Simulation summary

With PBEsol+DMFT, we obtain for S9 Te1 V1 W4 in R3m, #160 a largest local d moment surviving at long times in the paramagnet of 0.500 μ_B, a maximum instantaneous local moment of a d shell of 1.827 μ_B and a m*/m_band of 1.433. With PBEsol+DMFT, we obtain for Mn1 Pb3 Ru4 in I4/mmm, #139 ((001)-plane biaxial strain: -0.8%) a largest local d moment surviving at long times in the paramagnet of 3.855 μ_B and a maximum instantaneous local moment of a d shell of 3.977 μ_B. With PBEsol+DMFT, we obtain for MoZrTi2O8 in P422 a largest local d moment surviving at long times in the paramagnet of 1.801 μ_B and a maximum instantaneous local moment of a d shell of 2.155 μ_B. Calculations on As1 B1 Nb1 O1 in P4/nmm, #129 with PBEsol+DMFT yield a largest local d moment surviving at long times in the paramagnet of 0.193 μ_B, a maximum instantaneous local moment of a d shell of 1.621 μ_B and a m*/m_band of 1.181. With PBEsol+DMFT, we obtain for MnZn4Sn in R3m a largest local d moment surviving at long times in the paramagnet of 3.291 μ_B and a maximum instantaneous local moment of a d shell of 3.447 μ_B. Calculations on Ni1 O4 V1 in P2/c, #13 (under uniaxial strain of -1.5% in the [010] direction) with PBEsol+DMFT yield a largest local d moment surviving at long times in the paramagnet of 0.837 μ_B, a maximum instantaneous local moment of a d shell of 1.399 μ_B and a m*/m_band of 3.032. Calculations on Hf3 Nb1 Rh12 in Im-3m, #229 (under 8 GPa) with PBEsol+DMFT yield a largest local d moment surviving at long times in the paramagnet of 0.063 μ_B, a maximum instantaneous local moment of a d shell of 1.703 μ_B and a m*/m_band of 1.116. With PBEsol+DMFT, we obtain for Ag1 In2 Mn1 Te4 in I-42m, #121 a largest local d moment surviving at long times in the paramagnet of 3.935 μ_B and a maximum instantaneous local moment of a d shell of 4.000 μ_B. With PBEsol+DMFT, we obtain for C4 Nb6 Ta1 W1 in P3m1, #156 ((0001)-plane biaxial strain: +0.5%) a largest local d moment surviving at long times in the paramagnet of 0.084 μ_B, a maximum instantaneous local moment of a d shell of 1.687 μ_B and a m*/m_band of 1.064. With PBEsol+DMFT, we obtain for LiNbOsSn in F-43m a largest local d moment surviving at long times in the paramagnet of 0.000 μ_B and a maximum instantaneous local moment of a d shell of 1.692 μ_B. With PBEsol+DMFT, we obtain for Ca1 Rh2 S6 in P-31m, #162 a largest local d moment surviving at long times in the paramagnet of 0.031 μ_B, a maximum instantaneous local moment of a d shell of 1.233 μ_B and a m*/m_band of 1.027. Calculations on PbBi3Fe3TiO12 in R3 with PBEsol+DMFT yield a largest local d moment surviving at long times in the paramagnet of 4.691 μ_B and a maximum instantaneous local moment of a d shell of 4.721 μ_B. Calculations on Al2 La1 O6 Ti1 in P4/mmm, #123 with PBEsol+DMFT yield a largest local d moment surviving at long times in the paramagnet of 0.985 μ_B and a maximum instantaneous local moment of a d shell of 1.273 μ_B. With PBEsol+DMFT, we obtain for Cr2 Pd9 Ti1 in P4/mmm, #123 a largest local d moment surviving at long times in the paramagnet of 4.221 μ_B and a maximum instantaneous local moment of a d shell of 4.329 μ_B. With PBEsol+DMFT, we obtain for Fe2 Pd7 in P-62m, #189 a largest local d moment surviving at long times in the paramagnet of 2.967 μ_B and a maximum instantaneous local moment of a d shell of 3.070 μ_B. With PBEsol+DMFT, we obtain for N6 Ta1 Ti1 W4 in P-6m2, #187 a largest local d moment surviving at long times in the paramagnet of 0.054 μ_B, a maximum instantaneous local moment of a d shell of 1.446 μ_B and a m*/m_band of 1.017. Calculations on TaMnGa in I4mm with PBEsol+DMFT yield a largest local d moment surviving at long times in the paramagnet of 0.803 μ_B, a maximum instantaneous local moment of a d shell of 2.052 μ_B and a m*/m_band of 1.590. Calculations on K2NbBr4I2 in I4/mmm with PBEsol+DMFT yield a largest local d moment surviving at long times in the paramagnet of 0.948 μ_B and a maximum instantaneous local moment of a d shell of 1.707 μ_B. With PBEsol+DMFT, we obtain for As1 Fe1 Hf1 in P-62m, #189 (remark: not the ground state) a largest local d moment surviving at long times in the paramagnet of 0.998 μ_B, a maximum instantaneous local moment of a d shell of 1.927 μ_B and a m*/m_band of 2.622. Calculations on Ga1 Pd1 Rh1 Ti1 in F-43m, #216 (at the lattice parameters of MnRhPdGa) with PBEsol+DMFT yield a largest local d moment surviving at long times in the paramagnet of 0.141 μ_B, a maximum instantaneous local moment of a d shell of 1.544 μ_B and a m*/m_band of 1.137. Calculations on MnRhPd6 in Fmmm with PBEsol+DMFT yield a largest local d moment surviving at long times in the paramagnet of 4.077 μ_B and a maximum instantaneous local moment of a d shell of 4.159 μ_B. With PBEsol+DMFT, we obtain for Co1 O6 Sb1 Sr2 in I4/m, #87 (at the lattice parameters of Sr2CoBiO6) a largest local d moment surviving at long times in the paramagnet of 3.724 μ_B and a maximum instantaneous local moment of a d shell of 3.757 μ_B. With PBEsol+DMFT, we obtain for TiMnTe4 in C2/m (at 4 GPa) a largest local d moment surviving at long times in the paramagnet of 3.230 μ_B and a maximum instantaneous local moment of a d shell of 3.442 μ_B. With PBEsol+DMFT, we obtain for CoPd3Pt3 in R3m a largest local d moment surviving at long times in the paramagnet of 1.581 μ_B, a maximum instantaneous local moment of a d shell of 1.940 μ_B and a m*/m_band of 2.177. Calculations on Al10 Ti1 W1 in P312, #149 ((0001)-plane biaxial strain: +1.5%) with PBEsol+DMFT yield a largest local d moment surviving at long times in the paramagnet of 0.409 μ_B, a maximum instantaneous local moment of a d shell of 1.698 μ_B and a m*/m_band of 1.159. Calculations on MnPtAu2 in P4/mmm with PBEsol+DMFT (remark: not the ground state) yield a largest local d moment surviving at long times in the paramagnet of 4.060 μ_B and a maximum instantaneous local moment of a d shell of 4.135 μ_B. Calculations on FeB-type TiB with PBEsol+DMFT yield a largest local d moment surviving at long times in the paramagnet of 0.119 μ_B, a maximum instantaneous local moment of a d shell of 1.575 μ_B and a m*/m_band of 1.145. Calculations on Al2 B2 Nb3 W1 in P3m1, #156 with PBEsol+DMFT yield a largest local d moment surviving at long times in the paramagnet of 0.073 μ_B, a maximum instantaneous local moment of a d shell of 1.710 μ_B and a m*/m_band of 1.052. With PBEsol+DMFT, we obtain for TiMnO4 in P21/c (-1% biaxial strain in the (001) plane) a largest local d moment surviving at long times in the paramagnet of 2.925 μ_B and a maximum instantaneous local moment of a d shell of 3.130 μ_B. With PBEsol+DMFT, we obtain for Ni3 Pd1 Pt4 in I4/mmm, #139 a largest local d moment surviving at long times in the paramagnet of 0.444 μ_B, a maximum instantaneous local moment of a d shell of 1.078 μ_B and a m*/m_band of 1.607. With PBEsol+DMFT, we obtain for Mn1 Pd1 in P4/mmm, #123 (under 6 GPa) (remark: not the ground state) a largest local d moment surviving at long times in the paramagnet of 3.881 μ_B and a maximum instantaneous local moment of a d shell of 3.975 μ_B. With PBEsol+DMFT, we obtain for Co1 Fe4 Pt3 in C2/m, #12 a largest local d moment surviving at long times in the paramagnet of 2.436 μ_B and a maximum instantaneous local moment of a d shell of 2.723 μ_B.